Formula & Theory & Remark & Reaction energy E_rxn, non-interacting separate adsorbates [eV] \\
\hline
scission of surface-bound Si(CH3)3(OH) into surface-bound Si(CH3)3 and OH on Ru(0001) & r²SCAN+rVV10//rev-vdW-DF2 & not checked against measurements & -0.13 \\
the reaction CH3CO* → CH3* + CO* on Mo(110) & RPBE//rev-vdW-DF2 & not checked against measurements & -0.04 \\